Simulation summary

Compound  Symmetry  Functional  Superconducting temperature at other mu star (0.10) [K]  Superconducting temperature at other mu star (0.16) [K]
ε-Cu₃Sn  Pmmn, orthorhombic  r2SCAN  0.00  0.00
La₃NiPd₂Sn₃  P6̄2m, hexagonal  PBEsol + spin-orbit coupling  0.00  0.00
Pd₅TlAs  P4/mmm, tetragonal  PBEsol + spin-orbit coupling  0.00  0.00
HfRuPtZn  F4̄3m, cubic  PBEsol + spin-orbit coupling  0.00  0.00
Sc₄PdPt₂Zn  R3̄m, rhombohedral  PBEsol + spin-orbit coupling  1.3  0.47
B20 RhSn  -  PBEsol + spin-orbit coupling  0.00  0.00
BaIr2In9  P6/mmm  PBEsol + spin-orbit coupling  0.00  0.00
Nb₂CP MAX phase  -  r2SCAN  2.6  0.61
CaGaSn  P6₃/mmc, hexagonal  PBEsol + spin-orbit coupling  0.00  0.00
Ta₃CoAl₂C  Fd3̄m, cubic  r2SCAN  0.00  0.00
Zr₃RhIrIn₃  P6̄, hexagonal  PBEsol + spin-orbit coupling  0.00  0.00
TiAsTe  Immm, orthorhombic  r2SCAN  0.00  0.00
Sc₃Zr₃IrTe₂  P6̄2m, hexagonal  PBEsol + spin-orbit coupling  1.1  0.29
ZrGe₂  Cmcm, orthorhombic  r2SCAN  0.11  0.00
HfGe  Fm-3m  PBEsol + spin-orbit coupling  0.00  0.00
PdTeI  P42/mmc  r2SCAN  1.6  0.67
Y₂GaP  Cmcm, orthorhombic  r2SCAN  0.00  0.00
LiN  Immm, orthorhombic  r2SCAN  0.11  0.00
Ba₂IrO₃  Immm, orthorhombic  PBEsol + spin-orbit coupling  0.00  0.00
ordered Ta₀.₅Nb₀.₅Mn  P4/mmm, tetragonal  r2SCAN  0.00  0.00
YCu₂Ge₂  I4/mmm, tetragonal  r2SCAN  0.00  0.00
La₃SnO  Pm3̄m, cubic  PBEsol + spin-orbit coupling  3.2  1.5
Ca₃Ir₄Ge₄  I4̄3m, cubic  PBEsol + spin-orbit coupling  4.3  2.1
LaAl₂Ge₂  P3̄m1, trigonal  r2SCAN  0.43  0.00